DFT results

* MnS (space group R-3m), +3% biaxial strain in the (10-10) plane: DFT (PBEsol) lattice constant a 3.542 Å, lattice constant c 8.912 Å, density 4.366 g/cm³, mean distance to the nearest neighbour 2.515 Å, shortest distance from S to its first shell of neighbours 2.515 Å, longest distance from S to its first shell of neighbours 2.566 Å; vs observed: unstrained MnS (alabandite, Fm-3m): density 4.0546 g/cm³ (X-ray)
* PbBr2, 2D form: DFT (PBEsol) ionization energy 6.92 eV